wurtzite Al0.75Sc0.25N with Ge on 18.8% of the cation sites and compensating vacancies on 6.25% of the cation sites, stress-free, one quasi-random Al24Sc12Ge9N48 cell, uniform polarization reversal through the layered hexagonal structure | PBEsol (remark: the same calculation in r2SCAN+rVV10 missed its lab check; real films switch at far lower fields) | intrinsic coercive field for forward switching, from the steepest slope of the energy path: 15.7 MV/cm | homogeneous-switching coercive field from the path's steepest slope, backward: 16.6 MV/cm
polar orthorhombic (Pca21) Hf0.5Zr0.5O2 with In on 3.12% of the cation sites and Ta on 3.12% of the cation sites, stress-free, one quasi-random Hf15Zr15InTaO64 cell, uniform polarization reversal with oxygen crossing the cation planes, through Pbcm | r2SCAN+rVV10 (remark: this method missed its lab check; real films switch at far lower fields) | intrinsic coercive field for forward switching, from the steepest slope of the energy path: 15.7 MV/cm | homogeneous-switching coercive field from the path's steepest slope, backward: 15.7 MV/cm
Zn-substituted polar orthorhombic Hf0.5Zr0.5O2 with Zn on 6.25% of cation sites and 3.12% of the O sites vacant to compensate it, stress-free cell, one SQS of composition Hf15Zr15Zn2O62, uniform +P to -P reversal, polar ↔ spacer layers | PBEsol (remark: the same calculation in r2SCAN+rVV10 missed its lab check; real films switch at far lower fields) | intrinsic coercive field for forward switching, from the steepest slope of the energy path: 9.4 MV/cm | homogeneous-switching coercive field from the path's steepest slope, backward: 4.3 MV/cm
Y-substituted polar orthorhombic Hf0.5Zr0.5O2 with Y on 6.25% of cation sites and 1.56% of the O sites vacant to compensate it, (111) film, -3% biaxial strain, Hf15Zr15Y2O63 SQS cell, homogeneous polarization switching via the tetragonal phase | r2SCAN (remark: the same calculation in r2SCAN+rVV10 missed its lab check; real films switch at far lower fields) | intrinsic coercive field for forward switching, from the steepest slope of the energy path: 7.0 MV/cm | homogeneous-switching coercive field from the path's steepest slope, backward: 4.8 MV/cm
HfO2:Ce (Pca2₁, Ce on 6.25% of cation sites), biaxially strained (-3%) (001) film, single Hf30Ce2O64 SQS, coherent polarization reversal by exchange of the polar and nonpolar spacer layers | LDA (remark: the same calculation in r2SCAN+rVV10 missed its lab check; real films switch at far lower fields) | intrinsic coercive field for forward switching, from the steepest slope of the energy path: 16.3 MV/cm | homogeneous-switching coercive field from the path's steepest slope, backward: 16.4 MV/cm
polar orthorhombic (Pca21) HfO2 with Al on 6.25% of the cation sites and Nb on 6.25% of the cation sites, stress-free cell, one SQS of composition Hf28Al2Nb2O64, uniform +P to -P reversal, polar ↔ spacer layers | r2SCAN+rVV10 (remark: this method missed its lab check; real films switch at far lower fields) | intrinsic coercive field for forward switching, from the steepest slope of the energy path: 10.8 MV/cm | homogeneous-switching coercive field from the path's steepest slope, backward: 10.7 MV/cm
In-substituted polar orthorhombic Hf0.5Zr0.5O2 with In on 12.5% of cation sites and 3.12% of the O sites vacant to compensate it, stress-free, one Hf14Zr14In4O62 SQS, homogeneous ferroelectric reversal along the tetragonal-mediated path | r2SCAN (remark: the same calculation in r2SCAN+rVV10 missed its lab check; the tetragonal structure is distorted; real films switch at far lower fields) | intrinsic coercive field for forward switching, from the steepest slope of the energy path: 7.0 MV/cm | homogeneous-switching coercive field from the path's steepest slope, backward: 6.1 MV/cm
lanthanum-doped wurtzite GaN (8.33% of cation sites), (0001) thin film, in-plane biaxial strain +1%, one Ga44La4N48 quasirandom supercell, homogeneous ferroelectric switching along the path through the planar h-BN-like configuration | PBEsol (remark: the same calculation in r2SCAN+rVV10 missed its lab check; real films switch at far lower fields) | intrinsic coercive field for forward switching, from the steepest slope of the energy path: 36.7 MV/cm | homogeneous-switching coercive field from the path's steepest slope, backward: 36.2 MV/cm
Al,F-codoped polar orthorhombic Hf0.5Zr0.5O2 (Pca2₁) with Al on 12.5% of cation sites and F on 6.25% of anion sites, zero external stress, single Hf14Zr14Al4O60F4 SQS cell, concerted ferroelectric switching by O migration across the cation layers via Pbcm | LDA (remark: the same calculation in r2SCAN+rVV10 missed its lab check; a more distorted form of the stress-free polar phase is lower; real films switch at far lower fields) | intrinsic coercive field for forward switching, from the steepest slope of the energy path: 18.9 MV/cm | homogeneous-switching coercive field from the path's steepest slope, backward: 16.1 MV/cm
gadolinium-doped wurtzite Ga0.75Sc0.25N (16.7% of cation sites), no applied stress, one quasirandom Ga28Sc12Gd8N48 supercell, single-domain homogeneous reversal by way of the h-BN-type structure | PBEsol (remark: the same calculation in r2SCAN+rVV10 missed its lab check; real films switch at far lower fields) | intrinsic coercive field for forward switching, from the steepest slope of the energy path: 15.4 MV/cm | homogeneous-switching coercive field from the path's steepest slope, backward: 16.5 MV/cm
ZrO2 (polar orthorhombic, Pca2_1) co-doped with La on 6.25% and Ti on 3.12% of cation sites, with charge-compensating vacancies on 1.56% of the O sublattice, zero external stress, single Zr29La2TiO63 SQS cell, concerted ferroelectric switching by O migration across the cation layers via Pbcm | r2SCAN+rVV10 (remark: this method missed its lab check; real films switch at far lower fields) | intrinsic coercive field for forward switching, from the steepest slope of the energy path: 12.9 MV/cm | homogeneous-switching coercive field from the path's steepest slope, backward: 13.0 MV/cm
ZrO2:Ge (Pca2₁, Ge on 6.25% of cation sites), (001) layer under equibiaxial strain of +1%, one Zr30Ge2O64 special quasi-random cell, domain-wall-free switching through Pbcm with oxygen displaced across the cation layers | LDA (remark: the same calculation in r2SCAN+rVV10 missed its lab check; real films switch at far lower fields) | intrinsic coercive field for forward switching, from the steepest slope of the energy path: 17.3 MV/cm | homogeneous-switching coercive field from the path's steepest slope, backward: 17.4 MV/cm
wurtzite GaN doped with Sc (41.7% of all cation sites), with the dopants filling adjacent c-planes in sequence, zero stress, Ga28Sc20N48 supercell, homogeneous polarization switching via the layered hexagonal phase | LDA (remark: the same calculation in r2SCAN+rVV10 missed its lab check; real films switch at far lower fields) | intrinsic coercive field for forward switching, from the steepest slope of the energy path: 19.7 MV/cm | homogeneous-switching coercive field from the path's steepest slope, backward: 15.7 MV/cm
Hf0.5Zr0.5O2:Ge (Pca2₁, Ge on 6.25% of cation sites), (111) layer under equibiaxial strain of -1%, one Hf15Zr15Ge2O64 special quasi-random cell, domain-wall-free switching through Pbcm with oxygen displaced across the cation layers | PBEsol (remark: the same calculation in r2SCAN+rVV10 missed its lab check; real films switch at far lower fields) | intrinsic coercive field for forward switching, from the steepest slope of the energy path: 16.9 MV/cm | homogeneous-switching coercive field from the path's steepest slope, backward: 17.3 MV/cm
Zn-substituted polar orthorhombic Hf0.5Zr0.5O2 with Zn on 3.12% of cation sites and 1.56% of the O sites vacant to compensate it, stress-free cell, one SQS of composition Zr16Hf15ZnO63, uniform +P to -P reversal, polar ↔ spacer layers | PBEsol (remark: the same calculation in r2SCAN+rVV10 missed its lab check; another path to the same state is lower; real films switch at far lower fields) | intrinsic coercive field for forward switching, from the steepest slope of the energy path: 16.7 MV/cm | homogeneous-switching coercive field from the path's steepest slope, backward: 14.1 MV/cm
Hf0.5Zr0.5O2:Ce (Pca2₁, Ce on 6.25% of cation sites), (111) layer under equibiaxial strain of -1%, one Hf15Zr15Ce2O64 special quasi-random cell, domain-wall-free switching through Pbcm with oxygen displaced across the cation layers | LDA (remark: the same calculation in r2SCAN+rVV10 missed its lab check; real films switch at far lower fields) | intrinsic coercive field for forward switching, from the steepest slope of the energy path: 18.1 MV/cm | homogeneous-switching coercive field from the path's steepest slope, backward: 17.4 MV/cm
Y,F-codoped polar orthorhombic Hf0.5Zr0.5O2 (Pca2₁) with Y on 6.25% of cation sites and F on 3.12% of anion sites, stress-free cell, one SQS of composition Hf15Zr15Y2O62F2, uniform +P to -P reversal, polar ↔ spacer layers | r2SCAN+rVV10 (remark: this method missed its lab check; real films switch at far lower fields) | intrinsic coercive field for forward switching, from the steepest slope of the energy path: 12.9 MV/cm | homogeneous-switching coercive field from the path's steepest slope, backward: 9.1 MV/cm
Mg-substituted polar orthorhombic Hf0.5Zr0.5O2 with Mg on 3.12% of cation sites and 1.56% of the O sites vacant to compensate it, zero external stress, single Zr16Hf15MgO63 SQS cell, concerted ferroelectric switching by O migration across the cation layers via Pbcm | r2SCAN+rVV10 (remark: this method missed its lab check; real films switch at far lower fields) | intrinsic coercive field for forward switching, from the steepest slope of the energy path: 15.5 MV/cm | homogeneous-switching coercive field from the path's steepest slope, backward: 15.5 MV/cm
orthorhombic (oIII, Pca2_1) HfO2 with 6.25% of its oxygen sites left vacant without charge compensation, no applied stress, Hf32O60 supercell, polarization reversed uniformly by way of the tetragonal phase | LDA (remark: the same calculation in r2SCAN+rVV10 missed its lab check; real films switch at far lower fields) | intrinsic coercive field for forward switching, from the steepest slope of the energy path: 18.0 MV/cm | homogeneous-switching coercive field from the path's steepest slope, backward: 18.0 MV/cm
scandium-doped wurtzite AlN (8.33% of cation sites), (0001) thin film, in-plane biaxial strain +1%, one Al44Sc4N48 quasirandom supercell, homogeneous ferroelectric switching along the path through the planar h-BN-like configuration | r2SCAN (remark: the same calculation in r2SCAN+rVV10 missed its lab check; real films switch at far lower fields) | intrinsic coercive field for forward switching, from the steepest slope of the energy path: 31.0 MV/cm | homogeneous-switching coercive field from the path's steepest slope, backward: 31.0 MV/cm
polar orthorhombic (Pca21) ZrO2 with Al on 12.5% of the cation sites and Nb on 12.5% of the cation sites, stress-free cell, one SQS of composition Zr24Al4Nb4O64, uniform +P to -P reversal, polar ↔ spacer layers | r2SCAN (remark: the same calculation in r2SCAN+rVV10 missed its lab check; real films switch at far lower fields) | intrinsic coercive field for forward switching, from the steepest slope of the energy path: 4.0 MV/cm | homogeneous-switching coercive field from the path's steepest slope, backward: 3.3 MV/cm
polar orthorhombic (Pca21) HfO2 with La on 6.25% of the cation sites and Mo on 3.12% of the cation sites, zero external stress, single Hf29La2MoO64 SQS cell, concerted ferroelectric switching by O migration across the cation layers via Pbcm | r2SCAN+rVV10 (remark: this method missed its lab check; real films switch at far lower fields) | intrinsic coercive field for forward switching, from the steepest slope of the energy path: 17.4 MV/cm | homogeneous-switching coercive field from the path's steepest slope, backward: 17.3 MV/cm
wurtzite AlN with Nd on 16.7% of the cation sites, stress-free, one quasi-random Al40Nd8N48 cell, uniform polarization reversal through the layered hexagonal structure | LDA (remark: the same calculation in r2SCAN+rVV10 missed its lab check; real films switch at far lower fields) | intrinsic coercive field for forward switching, from the steepest slope of the energy path: 32.7 MV/cm | homogeneous-switching coercive field from the path's steepest slope, backward: 29.2 MV/cm
wurtzite GaN with Lu on 8.33% of the cation sites, (0001) film at +1% biaxial strain, one quasi-random Ga44Lu4N48 cell, uniform polarization reversal through the layered hexagonal structure | r2SCAN (remark: the same calculation in r2SCAN+rVV10 missed its lab check; real films switch at far lower fields) | intrinsic coercive field for forward switching, from the steepest slope of the energy path: 37.9 MV/cm | homogeneous-switching coercive field from the path's steepest slope, backward: 38.0 MV/cm